DFT results

Compound	Symmetry	Case	Method	Remark	Result
monoclinic HfO$_2$	P2$_1$/c, no. 14	complex formed by a N-for-O substitution and a Sn-for-Hf substitution, charge +2, spin 1/2, on the O site with 3 Hf at a mean 2.08 Å, about C1 symmetry, nucleus: N with 1 O at 1.39 Å and 2 Hf at 2.14 to 2.24 Å, part of the defect and with the most spin	HSE	-	principal component of A(¹⁴N) with the smallest absolute value -5.85 MHz; intermediate-magnitude principal value of the ¹⁴N hyperfine tensor -8.20 MHz; principal ¹⁴N hyperfine coupling constant of largest magnitude 114 MHz; core spin-polarisation contribution to the ¹⁴N Fermi contact term -40.3 MHz
OH-terminated amorphous SiO$_2$ (4.1 OH nm⁻²)	-	C atom (in a molecule with no bond to the surface; bonded to 2 H, N and C; one of 2 alike) of intact adsorbed HNEt2, 0.69 nm⁻² coverage	r²SCAN+rVV10	one small patch, and a learned potential made the glass; the surface is metastable, as it has a lower form; at best metastable, as a reacted form is lower	bond distance R(C–H) 1.09 Å; bond distance R(C–N) 1.48 Å; carbon–carbon bond length 1.52 Å; vertical offset Δz from the highest non-H atom of the pre-adsorption surface -0.5 Å
chlorinated α-Al$_2$O$_3$(0001), with 5.1 terminal Cl and 5.1 bridging OH per nm²	-	surface Cl atom (bonded to Al, and to Hf of the adsorbate; accepting an H bond from O; 0.2 Å below the adsorbate-free surface's top heavy atom) beside the adsorbed product of the step O-H* + Hf(NEtMe)4 → O-Hf(NEtMe)3* + HNEtMe, 0.73 nm⁻² coverage	r²SCAN+rVV10	the product may have lower forms	bond distance R(Cl–Al) 2.59 Å; Cl–Hf bond length to the adsorbate 2.48 Å; H···acceptor distance of the hydrogen bond accepted from O 2.20 Å
F-terminated Si(100)-(2×1) (one F per dimer atom)	-	N atom (in C2H8NSi; bonded to 2 C and Si) of reacted SiH3(NMe2) (split into C2H8FNSi (with F from the slab, with no bond to the surface) and H (on Si)), 0.85 nm⁻² coverage	PBEsol ΔSCF on r²SCAN+rVV10 geometries	not checked against measurements; other products may be lower	core-level N 1s binding-energy shift (relative to N bonded to 2 C and Si in gaseous SiH3(NMe2)) -0.02 eV
HfN	Fm-3m, no. 225	one I atom captured by the N monovacancy, I with 6 Hf and 12 N neighbors, incl. vacancy formation, μ_I from HI with H$_2$ released, μ_N from pure N	RPBE on rescaled r²SCAN geometries	not checked against measurements; the small cell strains the trapped impurity, raising its energy	solution energy E$_{sol}$ excluding zero-point energy 10.89 eV; impurity solution energy after r2SCAN zero-point correction 10.93 eV
a 6-atom Bi cluster on Mo(110), with half a layer of O in threefold hollows (2×1)	-	lowest heaped or upright form	r²SCAN+rVV10	-	minimum Bi–Bi distance within the cluster 3.03 Å; shortest bond length to surface Mo 2.80 Å; cluster net charge from Bader analysis 0.44 e; net Hirshfeld spin moment of the cluster 0.0 μ_B; adhesion energy relative to the free cluster frozen in its supported geometry (positive = bound) 8.89 eV
bare Ir(111)	-	band of the up-and-down vibration of H bonded to three Ir (one mode per cell) at the reacting site before the step NMe2* + H* → HNMe2 (earlier: HNMe2 dissociates at a bond to H), 1.0 nm² cell	rev-vdW-DF2	such values missed their lab check in r2SCAN+rVV10	harmonic normal-mode frequency 1182 cm-1
monoclinic ZrO2	P21/c	Nb on Zr's site next to Y on Zr's site, charge -1, spin 1/2, about C1 symmetry, nucleus: Nb with 7 O at 2.01 to 2.28 Å, part of the defect and with the most spin	PBEsol on HSE06 geometries	transition-metal guests' couplings missed their lab check; the orbital term is left out, and may be large	anisotropic hyperfine constant b of ⁹³Nb (A∥ = a + 2b) 76.1 MHz
NH$_3$(ads) → NH$_2$(ads) + H(ads) on Me-amd-precovered (2.4 nm⁻²) Ru(10-15)	-	1.69 nm² cell, Me-amd: N,N'-dimethylacetamidinate	rev-vdW-DF2	this method missed its lab check on clean surfaces' barriers; any barrier to entering the layer is left out	apparent activation barrier, referenced to the gas-phase reactant 0.19 eV
monoclinic Ga$_2$O$_3$	-	complex formed by a Hf-for-Ga substitution and a Zn-for-Ga substitution, 0 charge state, on the gallium site with 6 oxygen neighbors between 1.94 and 2.07 Å	r²SCAN	such values missed their lab check, which had only other elements	initial-state ΔBE(Ga 2p) vs. defect-free crystal (single atom at r = 2.8 Å from defect center) -0.02 eV; initial-state ΔBE(Ga 2p) vs. defect-free crystal (single atom at r = 4.0 Å from defect center) -0.15 eV; initial-state ΔBE(Ga 2p) vs. defect-free crystal (single atom at r = 4.5 Å from defect center) -0.25 eV; initial-state ΔBE(Ga 2p) vs. defect-free crystal (single atom at r = 4.7 Å from defect center) 0.16 eV
HfZrO$_4$	Pc, no. 7	complex formed by a La-for-Hf substitution and a Mg-for-Hf substitution, polar orthorhombic phase, Hf and Zr in alternate (001) planes, charge 0, spin 1/2, about C1 symmetry, nucleus: O with 2 Zr at 2.03 to 2.04 Å and 1 La at 2.36 Å, 2.61 Å from the atom with the most spin	HSE	a lower, rearranged state exists	¹⁷O Fermi contact term -6.06 MHz; ¹⁷O anisotropic hfi parameter (A∥ − a)/2 -5.23 MHz; ¹⁷O nuclear quadrupole coupling e²Qq/h 0.99 MHz; asymmetry of the EFG tensor 0.30; atomic spin population (Voronoi partitioning) 0.029 electrons; atomic s spin population ρ$_s$ (PAW sphere) 0.001 electrons
unmodified AlN (10-10) surface	-	ordered monolayer of the thiol C11H25NS (R-SH → RS* + H*, R = 11-aminoundecyl, H* on a surface anion)	BEEF-vdW on rev-vdW-DF2 geometries	this kind of calculation missed its lab check	molecular areal density of lowest energy per molecule (candidates 2.59, 3.24 and 4.32) 3.24 molecules/nm²
Br adatom defect in free-standing monolayer MoTe$_2$ (2H phase)	-	-	HSE	not checked against measurements	E$_f$(q = 0), referenced to bulk Br 0.33 eV
MoN	Pnma, no. 62	Ta-for-Mo substitution	PBEsol on r²SCAN geometries	not checked against measurements; the perfect host can distort, which makes this less sure	dissolution energy of Ta with elemental bulk Ta and Mo as reference states -1.07 eV
amorphous multicomponent oxide with In, Ga and Zn cations in a mole ratio of 1:4:1	-	O atom (neighbours Ga at 1.85 Å (which has 4 O), Ga at 1.95 Å (5 O), In at 2.10 Å (5 O); 2.66 Å from the defect) at an O vacancy (charge 0; the missing O was bonded to 3 In and 1 Ga; nearest metals Ga at 1.6 Å, In at 1.8 Å, In at 2.6 Å, In at 2.7 Å and Ga at 3.2 Å)	r²SCAN ΔSCF	not checked against measurements; a learned potential made the glass	XPS chemical shift ΔE$_b$ of the O 1s level relative to its mean in the defect-free film 0.11 eV
adsorbed Bi monomer at a type-B step (triangular microfacet) on Rh(111)	-	-	transition-state theory on r²SCAN+rVV10 with PBEsol's prefactor	this method missed its lab check on barriers; the slab's magnetism may be an artefact; the prefactor is assumed, and may be tenfold off	Γ$_{ex}$ per path for step descent at 25 °C 690 s⁻¹; Γ$_{ex}$ per path for step descent at 100 °C 51000 s⁻¹; Γ$_{ex}$ per path for step descent at 250 °C 6.9e+06 s⁻¹; Γ$_{ex}$ per path for step descent at 400 °C 1e+08 s⁻¹